Simulation summary

Compound  System  Theory  Remark  Result
the reaction CH3NC(CH3)NCH2* → CH3NC(CH3)NCH* + H* on Ru(10-11)  -  harmonic transition-state theory on optB88-vdW//rev-vdW-DF2  the same calculation in rev-vdW-DF2 missed its lab check on barriers  log10 of the forward rate coefficient in s⁻¹ at 200 °C 10.8; log10 of the forward rate coefficient in s⁻¹ at 300 °C 11.2; log10 of the forward rate coefficient in s⁻¹ at 400 °C 11.5; log10 of the reverse rate coefficient in s⁻¹ per surface site at 300 °C, for unit coverages of the reacting species 6.2; log10 of the reactive sticking probability at 300 °C 0.0
dissociation step *CCHC(CHC)CHC → *CCHCCHC + *CHC on the (111) facet of Ni  -  harmonic transition-state theory on RPBE//rev-vdW-DF2  -  log10 of the forward rate coefficient in s⁻¹ at 200 °C 0.5; log10 of the forward rate coefficient in s⁻¹ at 300 °C 2.8; log10 of the forward rate coefficient in s⁻¹ at 400 °C 4.4; log10 of the reverse rate coefficient in s⁻¹ per surface site at 300 °C, for unit coverages of the reacting species 3.4
the reaction Al(CH3)3Cl* + MoOCl2* → Al(CH3)2Cl* + MoO(CH3)Cl2* on Mo(110)  -  harmonic transition-state theory on optB88-vdW//rev-vdW-DF2  the same calculation in rev-vdW-DF2 missed its lab check on barriers; a pose with a barely broken bond is lower; close to its periodic image, so may depend on the cell's size; a lower path, on which other bonds change too, may exist; only an estimate, as no saddle converged  log10 of the forward rate constant in s⁻¹ at 200 °C, per site at unit coverages 6.6; log10 of the forward rate constant in s⁻¹ at 300 °C, per site at unit coverages 7.2; log10 of the forward rate constant in s⁻¹ at 400 °C, per site at unit coverages 7.7
the reaction cyclo[CH(O)CH2CH2CHCHCH2CH2CH]* + O* → cyclo[CCH2CH2CH(O)CHCH2CH2CH]* + OH* on Rh(111)  -  harmonic transition-state theory on r²SCAN+rVV10//rev-vdW-DF2  the same calculation in rev-vdW-DF2 missed its lab check on barriers; the slab's lower magnetic state isn't used  log10 of the forward rate constant in s⁻¹ at 200 °C, per site at unit coverages 2.1; log10 of the forward rate constant in s⁻¹ at 300 °C, per site at unit coverages 4.1; log10 of the forward rate constant in s⁻¹ at 400 °C, per site at unit coverages 5.5; log10 of the reverse rate coefficient in s⁻¹ per surface site at 300 °C, for unit coverages of the reacting species 1.2
dissociation of adsorbed RuCl(CO)3 into Ru(CO)3* and Cl* on Al-terminated RuAl(100)  -  harmonic transition-state theory on r²SCAN+rVV10//rev-vdW-DF2  the same calculation in rev-vdW-DF2 missed its lab check on barriers  log10 of the forward rate coefficient in s⁻¹ at 200 °C 12.2; log10 of the forward rate coefficient in s⁻¹ at 300 °C 12.5; log10 of the forward rate coefficient in s⁻¹ at 400 °C 12.8; log10 of the reverse rate coefficient in s⁻¹ per surface site at 300 °C, for unit coverages of the reacting species 0.4
cyclo[CCH2CH2CHCCH2CH2CH]* → cyclo[CCH2CH2CHCCHCH2CH]* + H* on Ir(111)  -  harmonic transition-state theory on RPBE//rev-vdW-DF2  -  log10 of the forward rate coefficient in s⁻¹ at 200 °C 9.7; log10 of the forward rate coefficient in s⁻¹ at 300 °C 10.3; log10 of the forward rate coefficient in s⁻¹ at 400 °C 10.7; log10 of the reverse rate coefficient in s⁻¹ per surface site at 300 °C, for unit coverages of the reacting species 6.7
fragmentation of surface-bound CH3NH into CH3 and NH adsorbates on ZrSi2(021) (Si as the terminating layer, unit cell edges c < a < b)  -  harmonic transition-state theory on RPBE//rev-vdW-DF2  -  log10 of the forward rate coefficient in s⁻¹ at 200 °C -10.9; log10 of the forward rate coefficient in s⁻¹ at 300 °C -6.6; log10 of the forward rate coefficient in s⁻¹ at 400 °C -3.6; log10 of the reverse rate coefficient in s⁻¹ per surface site at 300 °C, for unit coverages of the reacting species -13.1
Mo(NH)Br3* rearrangement to Mo(HBr)NBr2* over Mo/N-terminated β-Mo2N(001)  -  harmonic transition-state theory on RPBE//rev-vdW-DF2  the program warned about an electronic state  log10 of the forward rate coefficient in s⁻¹ at 200 °C -7.7; log10 of the forward rate coefficient in s⁻¹ at 300 °C -3.9; log10 of the forward rate coefficient in s⁻¹ at 400 °C -1.2
reaction W(CH3)2* + O* → W(CH2)(CH3)* + OH* on the W(110) surface  -  harmonic transition-state theory on optB88-vdW//rev-vdW-DF2  the same calculation in rev-vdW-DF2 missed its lab check on barriers  log10 of the forward rate constant in s⁻¹ at 200 °C, per site at unit coverages -0.7; log10 of the forward rate constant in s⁻¹ at 300 °C, per site at unit coverages 1.7; log10 of the forward rate constant in s⁻¹ at 400 °C, per site at unit coverages 3.4; log10 of the reverse rate coefficient in s⁻¹ per surface site at 300 °C, for unit coverages of the reacting species 11.8
the reaction CH3N(CH)NH2* → CH3NCH* + NH2* on Co(0001)  -  harmonic transition-state theory on rev-vdW-DF2  this method missed its lab check on barriers  log10 of the forward rate coefficient in s⁻¹ at 200 °C 9.4; log10 of the forward rate coefficient in s⁻¹ at 300 °C 10.1; log10 of the forward rate coefficient in s⁻¹ at 400 °C 10.6; log10 of the reverse rate coefficient in s⁻¹ per surface site at 300 °C, for unit coverages of the reacting species -4.9
surface reaction CH3NH_ads → CH2NH_ads + H_ads on C54-type TiSi2(131) terminated by both Si and Ti atoms (axis convention a < b < c)  -  harmonic transition-state theory on r²SCAN+rVV10//rev-vdW-DF2  the same calculation in rev-vdW-DF2 missed its lab check on barriers; the barrier may be too low, as DFT didn't follow the whole path  log10 of the forward rate coefficient in s⁻¹ at 200 °C 1.9; log10 of the forward rate coefficient in s⁻¹ at 300 °C 3.8; log10 of the forward rate coefficient in s⁻¹ at 400 °C 5.1; log10 of the reverse rate coefficient in s⁻¹ per surface site at 300 °C, for unit coverages of the reacting species 5.0
decomposition of chemisorbed or physisorbed N(CH3)2 to surface-bound CH3NCH2 and H on Al/Ni-terminated NiAl(110)  -  harmonic transition-state theory on RPBE//rev-vdW-DF2  -  log10 of the forward rate coefficient in s⁻¹ at 200 °C 3.4; log10 of the forward rate coefficient in s⁻¹ at 300 °C 5.0; log10 of the forward rate coefficient in s⁻¹ at 400 °C 6.2; log10 of the reverse rate coefficient in s⁻¹ per surface site at 300 °C, for unit coverages of the reacting species 7.5
the reaction CHCHCHCHCHC* → CHCHCH* + CHCHC* on Si-terminated tetragonal MoSi2(112)  -  harmonic transition-state theory on RPBE//rev-vdW-DF2  -  log10 of the forward rate coefficient in s⁻¹ at 200 °C -2.7; log10 of the forward rate coefficient in s⁻¹ at 300 °C 0.0; log10 of the forward rate coefficient in s⁻¹ at 400 °C 1.9; log10 of the reverse rate coefficient in s⁻¹ per surface site at 300 °C, for unit coverages of the reacting species -0.6
the reaction SiF3CH3* → SiF2CH3* + F* on Ru/Si-terminated CsCl-type RuSi(110)  -  harmonic transition-state theory on RPBE//rev-vdW-DF2  the reactant is unbound in this method, so this means little  log10 of the forward rate coefficient in s⁻¹ at 200 °C -4.3; log10 of the forward rate coefficient in s⁻¹ at 300 °C -1.5; log10 of the forward rate coefficient in s⁻¹ at 400 °C 0.5
the reaction 2 NH* → NH2* + N* on N/Ti-terminated TiN(100)  -  harmonic transition-state theory on RPBE//rev-vdW-DF2  -  log10 of the forward rate constant in s⁻¹ at 200 °C, per site at unit coverages -3.4; log10 of the forward rate constant in s⁻¹ at 300 °C, per site at unit coverages -0.7; log10 of the forward rate constant in s⁻¹ at 400 °C, per site at unit coverages 1.2; log10 of the reverse rate coefficient in s⁻¹ per surface site at 300 °C, for unit coverages of the reacting species 5.6
reaction C6H6* → CHCHCHCHCHCH* on Al-terminated γ-TiAl(110)  -  harmonic transition-state theory on RPBE//rev-vdW-DF2  the reactant is unbound in this method, so this means little  log10 of the forward rate coefficient in s⁻¹ at 200 °C -10.8; log10 of the forward rate coefficient in s⁻¹ at 300 °C -7.1; log10 of the forward rate coefficient in s⁻¹ at 400 °C -4.4
the reaction cyclo[CH(Si)CHCHCHCH]* → (Cp)* + Si* on Sc/Si-terminated ScSi(010) (axes c < a < b)  -  harmonic transition-state theory on rev-vdW-DF2  this method missed its lab check on barriers; the saddle has no imaginary mode on a rigid slab  log10 of the forward rate coefficient in s⁻¹ at 200 °C 10.5; log10 of the forward rate coefficient in s⁻¹ at 300 °C 10.8; log10 of the forward rate coefficient in s⁻¹ at 400 °C 11.0
the reaction CH2C(O)CHNC* → CH2C(CH)O* + CN* on Cu(111)  -  harmonic transition-state theory on r²SCAN+rVV10//rev-vdW-DF2  the same calculation in rev-vdW-DF2 missed its lab check on barriers  log10 of the forward rate coefficient in s⁻¹ at 200 °C 0.6; log10 of the forward rate coefficient in s⁻¹ at 300 °C 2.9; log10 of the forward rate coefficient in s⁻¹ at 400 °C 4.6; log10 of the reverse rate coefficient in s⁻¹ per surface site at 300 °C, for unit coverages of the reacting species 3.9
reaction HMe-amd* → Me-amd* + H* on Si-terminated MnP-type RhSi(011) (axes b < a < c)  HMe-amd: N,N'-dimethylacetamidine, Me-amd: N,N'-dimethylacetamidinate  harmonic transition-state theory on RPBE//rev-vdW-DF2  -  log10 of the forward rate coefficient in s⁻¹ at 200 °C 3.7; log10 of the forward rate coefficient in s⁻¹ at 300 °C 5.2; log10 of the forward rate coefficient in s⁻¹ at 400 °C 6.2; log10 of the reverse rate coefficient in s⁻¹ per surface site at 300 °C, for unit coverages of the reacting species 4.6; log10 of the reactive sticking probability at 300 °C -4.0
the reaction SiClCH2CHCH2* → CH2CHCH2* + SiCl* on Si-terminated CoSi2(111)  -  harmonic transition-state theory on RPBE//rev-vdW-DF2  -  log10 of the forward rate coefficient in s⁻¹ at 200 °C 4.4; log10 of the forward rate coefficient in s⁻¹ at 300 °C 6.1; log10 of the forward rate coefficient in s⁻¹ at 400 °C 7.3; log10 of the reverse rate coefficient in s⁻¹ per surface site at 300 °C, for unit coverages of the reacting species 4.5
N2_ad → 2 N_ad step on the Si-terminated IrSi(011) slab (bulk cell with b < a < c)  -  harmonic transition-state theory on rev-vdW-DF2  this method missed its lab check on barriers; a much lower path may exist  log10 of the forward rate coefficient in s⁻¹ at 200 °C -22.0; log10 of the forward rate coefficient in s⁻¹ at 300 °C -16.5; log10 of the forward rate coefficient in s⁻¹ at 400 °C -12.7; log10 of the reverse rate coefficient in s⁻¹ per surface site at 300 °C, for unit coverages of the reacting species 0.7; log10 of the reactive sticking probability at 300 °C -28.8
decomposition of chemisorbed or physisorbed CH3CCHCCH2 to surface-bound CH3CCHCCH and H on Ni/Si-terminated NiSi(111)  -  harmonic transition-state theory on RPBE//rev-vdW-DF2  -  log10 of the forward rate coefficient in s⁻¹ at 200 °C 4.7; log10 of the forward rate coefficient in s⁻¹ at 300 °C 6.3; log10 of the forward rate coefficient in s⁻¹ at 400 °C 7.4; log10 of the reverse rate coefficient in s⁻¹ per surface site at 300 °C, for unit coverages of the reacting species 4.5
C2H2(a) → 2 CH(a) over Pt(111)  -  harmonic transition-state theory on optB88-vdW//rev-vdW-DF2  the same calculation in rev-vdW-DF2 missed its lab check on barriers; no saddle, as the path falls straight to the products  log10 of the forward rate coefficient in s⁻¹ at 200 °C 3.0; log10 of the forward rate coefficient in s⁻¹ at 300 °C 4.7; log10 of the forward rate coefficient in s⁻¹ at 400 °C 5.9; log10 of the reverse rate coefficient in s⁻¹ per surface site at 300 °C, for unit coverages of the reacting species -0.9; log10 of the reactive sticking probability at 300 °C 0.0
dissociation of adsorbed SiH4 into SiH3* and H* on Si-terminated NbSi2(10-12)  -  harmonic transition-state theory on optB88-vdW//rev-vdW-DF2  the same calculation in rev-vdW-DF2 missed its lab check on barriers  log10 of the forward rate coefficient in s⁻¹ at 200 °C 13.0; log10 of the forward rate coefficient in s⁻¹ at 300 °C 13.0; log10 of the forward rate coefficient in s⁻¹ at 400 °C 13.1; log10 of the reverse rate coefficient in s⁻¹ per surface site at 300 °C, for unit coverages of the reacting species 7.8; log10 of the reactive sticking probability at 300 °C 0.0
reaction Al(CH3CH(CH2)CH3)2(N(CH3)2)* → Al(CH3CH(CH2)CH3)2* + N(CH3)2* on Al-terminated Al3Ti(110)  -  harmonic transition-state theory on rev-vdW-DF2  this method missed its lab check on barriers  log10 of the forward rate coefficient in s⁻¹ at 200 °C 5.0; log10 of the forward rate coefficient in s⁻¹ at 300 °C 6.5; log10 of the forward rate coefficient in s⁻¹ at 400 °C 7.6; log10 of the reverse rate coefficient in s⁻¹ per surface site at 300 °C, for unit coverages of the reacting species 5.2; log10 of the reactive sticking probability at 300 °C 0.0
AlH2(N(CH3)3)* → AlH2* + N(CH3)3* on the Al-terminated Al3Ta(110) surface  -  harmonic transition-state theory on r²SCAN+rVV10//rev-vdW-DF2  the same calculation in rev-vdW-DF2 missed its lab check on barriers  log10 of the forward rate coefficient in s⁻¹ at 200 °C 4.9; log10 of the forward rate coefficient in s⁻¹ at 300 °C 6.4; log10 of the forward rate coefficient in s⁻¹ at 400 °C 7.5; log10 of the reverse rate coefficient in s⁻¹ per surface site at 300 °C, for unit coverages of the reacting species 7.6
dissociation of adsorbed NH2 into NH* and H* on Si-terminated NiSi2(111)  -  harmonic transition-state theory on r²SCAN+rVV10//rev-vdW-DF2  the same calculation in rev-vdW-DF2 missed its lab check on barriers  log10 of the forward rate coefficient in s⁻¹ at 200 °C -5.1; log10 of the forward rate coefficient in s⁻¹ at 300 °C -2.1; log10 of the forward rate coefficient in s⁻¹ at 400 °C 0.0; log10 of the reverse rate coefficient in s⁻¹ per surface site at 300 °C, for unit coverages of the reacting species 7.5